Relaxed structures from a DFT study of Zn on Ga's site next to a vacancy of O in Ga2O3 (C2/m); on the O site with 3 Ga at a mean 1.91 Å and the Ga site with 6 O at a mean 2.00 Å

They can include metastable forms, forms that only their symmetry keeps from distorting, and reference structures, such as a clean host or a free molecule. Many lattices were held, and may come from another functional. Learned potentials proposed many of the starting structures, and made any amorphous part.

A supercell with the defect (67 Ga, 101 O and 1 Zn atoms, net moment 1 μB), relaxed in HSE06:
169
Lattice="-3.3507 -4.5598 -11.2842 -1.3888 -12.1593 5.641 -10.8679 6.0797 -5.6454" pbc="T T T"
Ga -13.512 1.519 -15.269
O -13.063 -4.56 -13.492
O -13.061 -1.522 -13.493
O -13.057 1.519 -13.495
Ga -10.177 0.004 -12.954
Ga -10.179 -3.037 -12.945
O -9.189 -4.554 -12.65
O -9.195 -1.519 -12.653
Ga -13.413 -6.074 -12.322
Ga -13.41 -3.04 -12.334
Ga -13.401 -0.002 -12.336
O -11.515 -0.007 -11.651
O -11.518 -6.078 -11.646
O -5.382 -4.559 -11.649
O -11.516 -3.045 -11.646
O -13.571 -7.603 -10.924
O -7.439 -6.083 -10.944
O -13.58 -4.557 -10.927
O -7.446 -3.049 -10.909
O -13.572 -1.523 -10.927
Ga -11.677 -10.642 -10.253
Ga -5.548 -6.081 -10.251
Ga -11.681 -7.599 -10.237
Ga -11.686 -4.562 -10.244
Ga -5.552 -3.041 -10.24
Ga -11.679 -1.522 -10.243
Ga -11.68 1.516 -10.242
O -9.76 -7.599 -9.91
O -3.64 -6.076 -9.911
O -9.766 -4.583 -9.897
O -9.766 -1.538 -9.897
O -9.78 1.502 -9.906
Ga -8.775 -9.133 -9.616
Ga -8.746 -6.093 -9.594
Ga -8.779 -3.062 -9.603
Ga -8.781 -0.012 -9.631
O -12.026 -12.158 -9.088
O -12.035 -9.128 -9.1
O -5.911 -7.584 -9.074
O -12.052 -6.07 -9.095
O -5.916 -4.57 -9.082
O -12.024 -3.043 -9.084
O -5.896 -1.528 -9.072
O -12.027 -0.006 -9.083
O -12.01 3.042 -9.085
O -8.264 -9.207 -7.884
O -8.32 0.013 -7.854
O -8.325 -12.185 -7.85
O -8.348 -3.043 -7.813
Ga -5.443 -13.679 -7.302
Ga -5.446 -10.641 -7.309
Ga -11.569 -9.116 -7.325
Ga -5.434 -7.602 -7.298
Ga -11.589 -6.081 -7.324
Ga -5.424 -4.557 -7.318
Ga -11.568 -3.035 -7.316
Ga -5.435 -1.521 -7.301
Ga -11.572 0.001 -7.31
Ga -11.563 3.039 -7.308
O -10.612 -7.584 -7.083
O -10.557 -4.568 -7.055
O -4.451 -12.161 -7.022
O -10.582 -10.637 -7.024
O -4.45 -9.124 -7.025
O -4.441 -6.076 -7.023
O -4.445 -3.041 -7.014
O -10.578 -1.518 -7.013
O -10.58 1.517 -7.015
O -10.577 4.56 -7.022
Ga -8.672 -13.686 -6.681
Ga -8.658 -10.652 -6.698
Ga -2.529 -3.041 -6.689
Ga -8.666 -1.473 -6.689
Ga -8.668 1.533 -6.687
Zn -8.707 -7.707 -6.625
Ga -8.731 -4.417 -6.511
O -6.806 -4.569 -6.063
O -6.774 -13.693 -6.001
O -6.761 -10.664 -5.997
O -12.901 -9.122 -6.011
O -6.749 -7.567 -5.997
O -12.907 -6.065 -6.009
O -6.778 -1.522 -6
O -6.776 1.519 -6.002
O -8.829 -12.186 -5.28
O -8.836 -5.982 -5.331
O -2.697 -4.558 -5.281
O -2.693 -1.518 -5.279
O -8.832 0.009 -5.278
O -8.832 3.041 -5.279
O -8.817 -9.233 -5.226
O -8.84 -2.983 -5.225
Ga -6.938 -12.163 -4.593
Ga -6.95 -9.129 -4.596
Ga -13.054 -7.602 -4.606
Ga -6.932 -6.09 -4.638
Ga -6.919 -3.01 -4.566
Ga -6.937 0.014 -4.589
Ga -6.943 3.044 -4.598
O -5.029 -15.205 -4.264
O -5.025 -12.169 -4.267
O -5.035 -9.118 -4.269
O -11.131 -7.604 -4.299
O -5.024 -6.072 -4.277
O -11.153 -4.55 -4.296
O -5.018 -3.035 -4.284
O -11.166 -1.505 -4.275
O -5.026 0.003 -4.266
O -11.165 1.529 -4.272
Ga -4.037 -13.685 -3.977
Ga -4.051 -10.641 -3.98
Ga -10.171 -9.143 -3.977
Ga -4.046 -7.598 -3.985
Ga -10.164 -6.073 -4.004
Ga -4.034 -4.559 -3.983
Ga -4.03 -1.513 -3.983
Ga -10.177 0.012 -3.979
Ga -10.17 3.043 -3.982
Ga -10.207 -3.021 -3.943
O -7.308 -7.589 -3.453
O -7.263 -4.555 -3.466
O -7.259 -10.654 -3.424
O -7.272 -1.503 -3.426
O -7.285 1.526 -3.434
O -3.58 -13.68 -2.203
O -3.594 -10.638 -2.205
O -9.72 -9.118 -2.202
O -3.587 -7.598 -2.21
O -9.715 -6.073 -2.227
O -3.579 -4.556 -2.211
O -9.71 -3.034 -2.195
O -3.579 -1.521 -2.211
O -3.585 1.515 -2.2
Ga -6.819 -10.641 -1.654
Ga -6.834 -7.596 -1.681
Ga -6.827 -4.561 -1.681
Ga -6.823 -1.515 -1.649
O -5.837 -12.165 -1.359
O -5.843 -9.112 -1.376
O -5.839 -6.08 -1.393
O -11.964 -4.558 -1.383
O -5.839 -3.041 -1.387
Ga -3.932 -9.115 -1.051
Ga -10.055 -7.593 -1.06
Ga -3.93 -6.077 -1.052
Ga -3.927 -3.042 -1.052
Ga -3.927 -12.159 -1.046
Ga -10.054 -4.56 -1.048
Ga -3.927 -0.004 -1.047
O -2.033 -9.121 -0.371
O -8.17 -7.599 -0.377
O -2.041 -6.081 -0.369
O -8.163 -4.558 -0.38
O -2.033 -3.04 -0.363
O -10.221 -6.081 0.347
O -4.094 -10.634 0.366
O -4.093 -7.602 0.361
O -4.093 -4.559 0.351
Ga -2.206 -10.638 1.043
Ga -2.209 -7.594 1.042
Ga -2.212 -4.556 1.05
O -6.422 -6.087 1.346
O -6.422 -9.12 1.369
Ga -5.431 -10.634 1.667
Ga -5.434 -7.599 1.663
O -2.527 -12.162 2.199
O -2.533 -9.119 2.202
O -2.535 -6.08 2.197
Ga -2.083 -12.158 3.976
